Simulation summary

half-Heusler MgCuBi (F-43m); DFT (r2SCAN); density: 7.66 g/cm³; cohesive energy: 2.78 eV/atom; states at Fermi level: 0.15 per eV per atom